We ran HISS on β1-AlCu3 (No. 225) and found that its DOS within ~0.4 eV of E_F is 0.213 states/eV per atom.

When a neutral scandium monovacancy (next to 12 Al, 1 Hf and 3 Sc) in Al8HfSc3 (No. 156) (36-atom cell) is calculated with r2SCAN+SOC, the DOS within ~0.4 eV of E_F is 0.502 states/eV per atom.

When Zn4Ni4Co4TiZr3 (No. 121) is calculated with r2SCAN, the DOS within ~0.4 eV of E_F is 0.615 states/eV per atom.

We ran r2SCAN on AuMn4SiC2 (No. 187) and found that its DOS within ~0.4 eV of E_F is 0.426 states/eV per atom, its spin polarization near the Fermi level is -37.27 % and its maximum local spin moment is 2.672 Bohr magnetons.

When antimony incorporated on the tantalum sublattice in AlTa2C MAX phase (No. 194) (1 in 16) is calculated with vdW-DF3-opt1, the DOS within ~0.4 eV of E_F is 0.359 states/eV per atom.

When AlYMg (No. 157) is calculated with PBEsol, the DOS within ~0.4 eV of E_F is 0.402 states/eV per atom.

When sulfur incorporated on the phosphorus sublattice in GaBaP2O8 (No. 12) (1 in 8) is calculated with r2SCAN+D4 (remark: doubtful: the average over energy may be far from the value at the Fermi level itself, and can even change the other way), the DOS within ~0.4 eV of E_F is 0.595 states/eV per atom.

We ran r2SCAN+rVV10 on gold incorporated on the nickel sublattice in Cu2AgNi (No. 123) (1 in 8) and found that its DOS within ~0.4 eV of E_F is 0.572 states/eV per atom.

We ran HSE06 on Sn2Cu2As2PSb (No. 1) and found that its DOS within ~0.4 eV of E_F is 0.356 states/eV per atom.

When arsenic incorporated on the copper sublattice in L12 Cu3Pd (No. 221) (3.7% As) is calculated with r2SCAN+D3(BJ), the DOS within ~0.4 eV of E_F is 0.298 states/eV per atom.

We ran PBEsol on a neutral Y-on-Ir antisite in Mg3Y4Ir (P4/mmm) (32-atom cell) and found that its DOS within ~0.4 eV of E_F is 0.953 states/eV per atom.

When Sc substituting for Ti in 1T-TiTe2 (P-3m1) (1 in 9) is calculated with r2SCAN+D3(BJ), the DOS within ~0.4 eV of E_F is 0.373 states/eV per atom.

We ran PBEsol on chromium incorporated on the molybdenum sublattice (15-fold site) in Ni3Mo4 (No. 65) (1 in 16) (remark: doubtful: the cells may be in different spin or electronic states, so their differences needn't come from the stated change) and found that its DOS within ~0.4 eV of E_F is 1.134 states/eV per atom.

When antimony incorporated on the silicon sublattice (next to 3 Fe, 1 Si and 5 Ti) in Ti2FeSi2 (No. 12) (1 in 12) is calculated with r2SCAN (remark: doubtful: the average over energy may be far from the value at the Fermi level itself, and can even change the other way), the DOS within ~0.4 eV of E_F is 0.607 states/eV per atom.

We ran LDA on Fe13Ge3 (No. 221) and found that its DOS within ~0.4 eV of E_F is 1.093 states/eV per atom, its spin polarization near the Fermi level is 10.44 % and its maximum local spin moment is 2.351 Bohr magnetons.

When aluminum incorporated on the iron sublattice in FeZr3N (No. 63) (1 in 6) is calculated with r2SCAN, the DOS within ~0.4 eV of E_F is 0.662 states/eV per atom.

We ran PBEsol on Ag2CaTeSe4 (No. 74) and found that its DOS within ~0.4 eV of E_F is 0.422 states/eV per atom.

We ran HSE06 on silicon incorporated on the gallium sublattice in Ga2Ti6N (No. 123) (1 in 8) and found that its DOS within ~0.4 eV of E_F is 0.588 states/eV per atom.

We ran r2SCAN on phosphorus incorporated on the arsenic sublattice in RhHfAs (No. 62) (1 in 8) (remark: doubtful) and found that its DOS within ~0.4 eV of E_F is 0.215 states/eV per atom.

When YFeSi (P4/nmm) is calculated with HSE06, the DOS within ~0.4 eV of E_F is 0.499 states/eV per atom.

When ScSe5 (No. 63) is calculated with HSE06+D3(BJ), the DOS within ~0.4 eV of E_F is 0.245 states/eV per atom.

We ran vdW-DF on a neutral sulfur monovacancy (site 6 of 8) in MoWZr2S8 (No. 6) (24-atom cell) and found that its DOS within ~0.4 eV of E_F is 0.485 states/eV per atom.

When NbRh7 (Fm-3m) is calculated with r2SCAN+rVV10+SOC, the DOS within ~0.4 eV of E_F is 0.993 states/eV per atom.

When VTa4HfC4 (No. 10) is calculated with r2SCAN, the DOS within ~0.4 eV of E_F is 0.319 states/eV per atom.

We ran r2SCAN on iridium incorporated on the tantalum sublattice in Ta2Si (No. 140) (1 in 16) and found that its DOS within ~0.4 eV of E_F is 0.532 states/eV per atom.

When Ti3C2Si (P63/mmc) is calculated with rev-vdW-DF2, the DOS within ~0.4 eV of E_F is 0.311 states/eV per atom.

We ran LDA on NbMoSeTe3 (P3m1) and found that its DOS within ~0.4 eV of E_F is 0.572 states/eV per atom and its maximum local spin moment is 0.000 Bohr magnetons.

When Ir8W (No. 139) is calculated with BLYP, the DOS within ~0.4 eV of E_F is 0.802 states/eV per atom.

We ran LDA on a neutral selenium-on-silicon antisite defect in Y8Si3Te3Se (No. 166) (30-atom cell) and found that its DOS within ~0.4 eV of E_F is 0.437 states/eV per atom.

We ran r2SCAN on yttrium incorporated on the uranium sublattice in U3As4 (No. 220) (1 in 12) and found that its DOS within ~0.4 eV of E_F is 0.763 states/eV per atom, its spin polarization near the Fermi level is 80.16 %, its cell spin magnetic moment is 21.01 Bohr magnetons and its maximum local spin moment is 2.045 Bohr magnetons.

When the neutral tellurium self-interstitial in InGeGaTe3 (No. 156) (24-atom cell) is calculated with HSE06, the DOS within ~0.4 eV of E_F is 0.306 states/eV per atom.

When Hf substituting for Pd (site 1 of 2) in D022 NbPd3 (I4/mmm) (1 in 27) is calculated with r2SCAN, the DOS within ~0.4 eV of E_F is 0.522 states/eV per atom.